DFT results

At the diffusion Monte Carlo on cohesion (with LDA's fixed nodes) level, Ca6ZrO8 (space group Fm-3m) shows an E_coh (DMC) of 5.873 eV per atom.